DFT results

Sr₂TiTaO₆ (P4/mmm, no. 123), bismuth atom occupying a strontium lattice site (Bi_Sr), 12.5% Bi substitution
functional: DFT-PBEsol
average DOS within approximately ±0.4 eV of the Fermi level: 0.252 states/eV per atom

CaAl₂SnO₆ (R3̄, no. 148)
functional: SevenNet-0 (machine-learned potential)
V/N: 13 Å³/atom